First-principles data

GaN, Fe substitutional on Ga next to a Be substitutional on Ga, most stable configuration of each charge state / DD-r2SCAN (remark: not checked against measurements) / minimum principal component of the elastic dipole tensor, charge state -1, Fermi level at the valence band maximum (positive for expansion) -8.2 eV / second-largest principal value of the elastic dipole tensor Pij at q = -1 with the Fermi level at the valence band edge (positive sign for expansion) -7.9 eV / elastic dipole tensor, max. principal value (q = -1, EF at VBM, > 0 for expansion) -5.6 eV
4H-SiC, interstitial N next to a N substitutional on C, most stable configuration of each charge state / r²SCAN (remark: the pair may not be bound; not checked against measurements) / minimum principal component of the elastic dipole tensor, charge state +2, Fermi level at the valence band maximum (positive for expansion) 2.5 eV / second-largest principal value of the elastic dipole tensor Pij at q = +2 with the Fermi level at the valence band edge (positive sign for expansion) 7.3 eV / elastic dipole tensor, max. principal value (q = +2, EF at VBM, > 0 for expansion) 23.7 eV
monoclinic HfO2 in P21/c, Nb on Hf's site next to Sc on Hf's site, in its lowest form at each charge / HSEsol (remark: not checked against measurements) / lowest principal value of the force dipole tensor at defect charge q = 0 (positive when it dilates the crystal) -7.2 eV / middle principal value of the elastic dipole tensor Pij at q = 0 (positive = expands the crystal) -4.7 eV / largest principal value of the elastic dipole tensor in charge state 0 (positive for lattice expansion) -3.7 eV
β-Ga2O3 in C2/m, Sn substitutional on Ga next to a Li substitutional on Ga, most stable configuration of each charge state / HSE (remark: the supercell may bias an open shell's anisotropy; not checked against measurements) / minimum principal component of the elastic dipole tensor, charge state +1, Fermi level at the valence band maximum (positive for expansion) 5.6 eV / second-largest principal value of the elastic dipole tensor Pij at q = +1 with the Fermi level at the valence band edge (positive sign for expansion) 9.5 eV / elastic dipole tensor, max. principal value (q = +1, EF at VBM, > 0 for expansion) 13.3 eV
AlN, Zn substitutional on Al next to a C substitutional on N, most stable configuration of each charge state / DD-r2SCAN (remark: not checked against measurements) / minimum principal component of the elastic dipole tensor, charge state -1, Fermi level at the valence band maximum (positive for expansion) 0.5 eV / second-largest principal value of the elastic dipole tensor Pij at q = -1 with the Fermi level at the valence band edge (positive sign for expansion) 16.4 eV / elastic dipole tensor, max. principal value (q = -1, EF at VBM, > 0 for expansion) 16.4 eV